Compound	Case	Method	Remark	log10 of the relative uptake rate on Cu(111) versus Al2O3 at 250 °C
clean copper (111) versus OH-terminated amorphous Al2O3 (7.2 OH/nm²)	initial uptake of HfCl4 after the inhibitor acetic acid (100 Pa; a layer with a one-molecule gap in each cell wherever it stays), precursor at 10 Pa	transition-state theory on rev-vdW-DF2//r2SCAN+rVV10 (no better than guessing on published processes)	this method missed its lab check on sticking probabilities; first steps on ideal surfaces, not a film's selectivity; one patch of a glass that a learned potential made; the slab has a lower form; this approach missed its lab check on selectivity; uptake on Al2O3 is rough; uptake on Cu(111) is rough	9.5